1. reactant complex (RC) of the protolysis WO(CH3O)F3(g) + CH3OH(g) → WO(CH3O)2F2(g) + HF(g), singlet state: ωB97X-D3(BJ) d(W–F) for the bond broken by the reaction 1.89 Å, MBO of the W–F bond that breaks in the reaction 0.93, d(H–O) for the bond broken by the reaction 0.97 Å, MBO of the H–O bond that breaks in the reaction 0.94, W–O separation for the bond created by the reaction 2.40 Å, Mayer bond order of the W–O bond formed in the reaction 0.23
2. WClF5 + HCl → WCl2F4 + HF TS (protolysis, gas phase), on the singlet potential energy surface: ωB97X-D3(BJ) r_W–F (breaking bond) 2.08 Å, Mayer bond order of the breaking W–F bond 0.57, r_H–Cl (breaking bond) 1.46 Å, Mayer bond order of the breaking H–Cl bond 0.61, r_W–Cl (forming bond) 2.67 Å, BO_Mayer(W–Cl) of the forming bond 0.52
3. association complex formed by WH2F4 and AlH3 in the gas phase before they exchange ligands to yield WH3F3 and AlH2F, singlet state: ωB97X-D3(BJ) d(W–F) for the bond broken by the reaction 1.84 Å, MBO of the W–F bond that breaks in the reaction 1.07, d(Al–H) for the bond broken by the reaction 1.73 Å, MBO of the Al–H bond that breaks in the reaction 0.41, W–H separation for the bond created by the reaction 1.83 Å, Mayer bond order of the W–H bond formed in the reaction 0.51
4. reactant complex of the gas-phase ligand exchange WOF4 + SiH3N(CH3)2 → WO(N(CH3)2)F3 + SiH3F, singlet state: ωB97X-D3(BJ) d(W–F) for the bond broken by the reaction 1.87 Å, MBO of the W–F bond that breaks in the reaction 0.94, d(Si–N) for the bond broken by the reaction 1.79 Å, MBO of the Si–N bond that breaks in the reaction 0.90, W–N separation for the bond created by the reaction 2.45 Å, Mayer bond order of the W–N bond formed in the reaction 0.28
5. transition state of the gas-phase ligand metathesis of W(CH3)3F3 with Al(CH3)3 yielding W(CH3)4F2 and Al(CH3)2F, singlet channel, step 2 out of 2: ωB97X-D3(BJ) d(W–F) for the bond broken by the reaction 2.39 Å, MBO of the W–F bond that breaks in the reaction 0.18, d(Al–C) for the bond broken by the reaction 2.76 Å, MBO of the Al–C bond that breaks in the reaction 0.13, W–C separation for the bond created by the reaction 2.21 Å, Mayer bond order of the W–C bond formed in the reaction 0.93
6. an intermediate of the gas-phase ligand exchange WOF4 + AlI3 → WOF3I + AlFI2, singlet, with both the old and the new bonds, off the path: ωB97X-D3(BJ) d(W–F) for the bond broken by the reaction 2.04 Å, MBO of the W–F bond that breaks in the reaction 0.48, d(Al–I) for the bond broken by the reaction 2.56 Å, MBO of the Al–I bond that breaks in the reaction 0.81, W–I separation for the bond created by the reaction 2.98 Å, Mayer bond order of the W–I bond formed in the reaction 0.47